Calculated properties

According to transition-state theory on HSE06-D3(BJ)//r²SCAN+rVV10 with a ωB97M-V cluster correction, the etch step (*O)3SiF + HF(g) → (*O)2SiF2 + *OH (HF breaking the Si-O back bond) on α-cristobalite SiO2(101) with a surface F concentration of 4.9 × 10¹⁴ atoms/cm² (1.63 nm² cell) (remark: r2SCAN+rVV10 missed its lab check on barriers) has a log₁₀[r(1 Torr, 25 °C)/s⁻¹] for reaction from the gas phase (r per free site) of -15.0, a log₁₀[r(1 Torr, 250 °C)/s⁻¹] for reaction from the gas phase (r per free site) of -7.5, a log₁₀[r(1 Torr, 600 °C)/s⁻¹] for reaction from the gas phase (r per free site) of -3.5 and a log10(k/s⁻¹) for barrier crossing from the adsorbed state at 25 °C of -7.9. According to transition-state theory on HSE06-D3(BJ)//r²SCAN+rVV10, the etch step (*Si)2(*SiCl)Si• + BCl3(g) → (*Si)2(*SiCl)SiCl + BCl2(g) (the dangling bond taking Cl from BCl3) on Si(100)(2×1)-Cl, one Cl atop each dimer atom (1.18 nm² cell) (remark: this method missed its lab check on barriers; semilocal DFT tends to lower or remove radicals' barriers; the products lie above the transition state) has a log10 of the rate of passing over the activation barrier in s⁻¹ per available site, gas reactant at 1 Torr, 25 °C of -11.4, a log10 of the rate of passing over the activation barrier in s⁻¹ per available site, gas reactant at 1 Torr, 250 °C of -5.4, a log10 of the rate of passing over the activation barrier in s⁻¹ per available site, gas reactant at 1 Torr, 600 °C of -2.1, a log10(k/s⁻¹) from the adsorbed state at 25 °C of -6.5, a log10(k/s⁻¹) from the adsorbed state at 250 °C of 1.8 and a log10(k/s⁻¹) from the adsorbed state at 600 °C of 6.2. According to transition-state theory on rev-vdW-DF2//r²SCAN+rVV10, the reaction SnH4(g) → SnH3* + H* (dissociative adsorption) at the two atoms of one dimer (bare Ge and bare Ge) on clean Si(001)-2×1 (2.36 nm² cell) (remark: r2SCAN+rVV10 missed its lab check on barriers) has a log10 of the gas-surface reaction rate in s⁻¹ per free site at a reactant gas pressure of 1 Torr and 400 °C of 3.9, a log10 of the gas-surface reaction rate in s⁻¹ per free site at a reactant gas pressure of 1 Torr and 600 °C of 3.6, a log10 of the gas-surface reaction rate in s⁻¹ per free site at a reactant gas pressure of 1 Torr and 800 °C of 3.4, a log10 of the gas-surface reaction rate in s⁻¹ per free site at a reactant gas pressure of 1 Torr and 1000 °C of 3.4, a log10(k/s⁻¹) from the adsorbed state at 400 °C of 10.5 and a log10(k/s⁻¹) from the adsorbed state at 600 °C of 10.9.